DFT results

| crystal | case | method | remark | result |
|---|---|---|---|---|
| amorphous InGaZnO_x (In/Ga/Zn molar ratio 4/1/1) | Ga atom (bonded to 4 O; 3.31 Å from the defect) at an O vacancy holding one H (charge +1; as H on metal; the missing O was bonded to 3 In and 1 Ga; nearest metals In at 2.2 Å, In at 2.3 Å, Zn at 2.8 Å, In at 2.8 Å and Ga at 3.3 Å) | HSE06 on r²SCAN geometries | such values missed their lab check; a learned potential made the glass; the sign means little, as η is near 1 | quadrupole coupling C_Q of ⁷¹Ga 18.7 MHz |
| bare Ru(0001) | reaction [C2H5S]* + HfCp(NMe2)3 → NMe2* + [C2H5S]Hf(C5H5)(NMe2)2 (HfCp(NMe2)3 = (cyclopentadienyl)tris(dimethylamido)hafnium) at a full inhibitor layer of diethyl sulfide (bound by Et2S → C2H5S* + C2H5*; 2.5 per nm²), 1.57 nm² cell | rev-vdW-DF2//r²SCAN+rVV10 | not checked against measurements | transition-state energy (relative to the separated reactants) 2.34 eV; activation barrier (from the adsorbed state) 3.11 eV; reaction energy (from the separated reactants to the adsorbed products) 1.33 eV; reaction energy (from the separated reactants to the separated products) 2.07 eV |
| surface reaction CH3C(CH)O* + O* ⟶ CH3C(C)O* + OH* on the Co(0001) slab | - | RPBE//rev-vdW-DF2 | - | activation barrier from the separately adsorbed reactants 1.32 eV |
| [Zn(C2O4)2(H2O)]2− in water | trigonal bipyramidal, singlet, ligand bound by 4 carboxyl O; ligand, in any protonation state: oxalate | ωB97M-V/SMD//B3LYP-D4 with no outer waters | - | lowest Wiberg bond order from Zn to the ligand's carboxyl O 0.13; highest Wiberg bond order from Zn to the ligand's carboxyl O 0.14; Wiberg bond order from Zn to water 0.11 |
| the gas-phase ion-pair formation e⁻ + Al(NEt2)3 → Al(NEt2)2⁻ + NEt2⁺ (rearranged) + e⁻ | - | ωB97M-V//ωB97X-D3(BJ) | not checked against measurements | thermochemical threshold energy at 0 K 7.87 eV |
| amorphous InGaZnO_x (In/Ga/Zn molar ratio 3/1/2) | 24 Zn atoms, pristine structure from quench run 5 | r2SCAN meta-GGA | such values missed their lab check; a learned potential made the glass | mean size of the quadrupole coupling C_Q of ⁶⁷Zn (over all) 19.5 MHz; mean size of the quadrupole coupling C_Q of ⁶⁷Zn (over the 20 bonded to 4 O) 20.9 MHz; mean size of the quadrupole coupling C_Q of ⁶⁷Zn (over the 3 bonded to 5 O) 11.4 MHz |
| gas-phase reaction AlH2(OSiMe3) → AlH2 + OSiMe3 | - | a collision-limit estimate on CCSD(T)//PBE0-D3(BJ) | not checked against measurements | log10 of an upper bound on the high-pressure rate constant in s⁻¹ (200 °C) -45.2; log10 of an upper bound on the high-pressure rate constant in s⁻¹ (300 °C) -34.2; log10 of an upper bound on the high-pressure rate constant in s⁻¹ (400 °C) -26.4 |
| interstitial V in amorphous SiO2 | mean of per-cell minimum-energy sites | DD-PBE0 on r²SCAN geometries | not checked against measurements; a learned potential made the glass | transition level above valence band (+3/+2) 2.12 eV; transition level above valence band (+2/+1) 6.06 eV; transition level above valence band (+1/0) 6.86 eV |